{"formula": "YZn2AuO4", "sg": "P-3m1", "xc": "r2SCAN", "theoretical band gap [eV]": 1.79}
{"formula": "rhombohedral InScSe2", "sg": "R-3m", "xc": "an optimally tuned hybrid with spin-orbit coupling", "theoretical band gap [eV]": 0.58}
{"formula": "tetragonal BiCu16Hg7InSi7Te32", "sg": "P-42m", "xc": "HSEsol", "theoretical band gap [eV]": 0.00}
{"formula": "ZrMoCo2Si2", "sg": "Pmn21", "xc": "HSE06", "theoretical band gap [eV]": 0.00}
{"formula": "LiSr2CuAs2", "sg": "Pmmn", "xc": "an optimally tuned hybrid with spin-orbit coupling", "theoretical band gap [eV]": 1.33}
{"formula": "orthorhombic ordered CdSn0.6Ge0.4N2", "sg": "Pna21", "xc": "HSE06", "theoretical band gap [eV]": 1.32}
{"formula": "Co2ZrO6", "sg": "Pbcn", "xc": "HSE06", "theoretical band gap [eV]": 1.10}
{"formula": "monoclinic KLi2O12Si4Ta", "sg": "C2", "xc": "r2SCAN", "theoretical band gap [eV]": 5.44}
{"formula": "TiTaReAg", "sg": "P4/nmm", "xc": "r2SCAN", "theoretical band gap [eV]": 0.00}
{"formula": "ErScNi", "sg": "Pmc21", "xc": "r2SCAN", "remark": "4f levels left out", "theoretical band gap [eV]": 0.00}
{"formula": "orthorhombic CuNa2P", "sg": "Cmcm", "xc": "DD-r2SCANH with spin-orbit coupling", "theoretical band gap [eV]": 1.40}
{"formula": "tetragonal AlAs3Ga2Ge3O18", "sg": "P42nm", "xc": "G0W0 with spin-orbit coupling", "theoretical band gap [eV]": 4.25}
{"formula": "cubic CuPS", "sg": "P213", "xc": "HSE06", "theoretical band gap [eV]": 0.00}
{"formula": "rhombohedral Ca2MgPd13Si2", "sg": "R3m", "xc": "r2SCAN", "theoretical band gap [eV]": 0.00}
{"formula": "orthorhombic AgAl2F8Na", "sg": "Amm2", "xc": "HSE06", "theoretical band gap [eV]": 4.90}
{"formula": "Sc3ZrO6", "sg": "P21/m", "xc": "r2SCAN", "theoretical band gap [eV]": 0.00}